Computed values

Crystal; Space group; Case; Method; Remark; Result
(0 1 0)-oriented CsPdBr3 surface; C2/m; 16.1 Å film; HSE12+SOC; doubtful: it includes the strain energy of another functional's geometry; surface energy 0.0 J m⁻²
ZrPd5Ga; P4/mmm; neutral Zr vacancy, 28-atom cell, from the pure elements; optPBE-vdW; -; E_f 5.1 eV
Pt5SnSb; P4/mmm; -; HSE06; -; average DOS within approximately ±0.4 eV of the Fermi level 0.294 states/eV per atom
Fe2CuAl3; -; (110) film, about 8 Å thick; HSE12s; -; net spin moment 0.9 Bohr magnetons per atom